Computed values

DFT-PBE gives Ga₄AlSb₅ [Cm] a computed gap between the highest occupied and lowest unoccupied levels of 0.000 eV.
BLYP predicts that As at the P position (3-fold site) in Au₂P₃ [C2/m] (1 out of 18) has a computed gap between the highest occupied and lowest unoccupied levels of 0.000 eV.
DFT-PBEsol gives Si at the Ga position in In₂GaAlO₄ [P3̄m1] (1 out of 4) a computed gap between the highest occupied and lowest unoccupied levels of 0.000 eV.
BLYP predicts that GaBSb₂ [P4̄m2] has a computed gap between the highest occupied and lowest unoccupied levels of 0.109 eV.
PW91 gives a neutral O interstitial in Al2NP [P3m1] (under -2% of biaxial strain in the (0001) plane (on the ordered crystal's own axes), 36-atom cell) a computed gap between the highest occupied and lowest unoccupied levels of 0.000 eV.
DFT-PBEsol gives a neutral Si antisite on the Ge site in Sn₂GeSi [P4̄m2] ((001)-oriented, in-plane biaxial strain of +0.5%, supercell size 32 atoms) a computed gap between the highest occupied and lowest unoccupied levels of 0.000 eV.
HSE06@PBE predicts that a neutral native Se interstitial in selenium disulfide [C2] (24 atoms per supercell) has a computed gap between the highest occupied and lowest unoccupied levels of 2.061 eV.
PBE+D3(BJ) predicts that a neutral vacant In site (next to 2 As and 2 P) in In₄PAs₂Sb [Pmm2] (32 atoms per supercell) (remark: doubtful: the moment doesn't fit the electron count, so bands are partly filled on this k-mesh) has a computed gap between the highest occupied and lowest unoccupied levels of 0.000 eV.